Calculated properties

[ωB97X-D3(BJ)] gaseous GeMe3(OAc)⁺, doublet, cation of: (acetato)trimethylgermane: smallest C-Ge-O angle = 81 degrees, largest C-Ge-O angle = 148 degrees, O-Ge-O angle = 67 degrees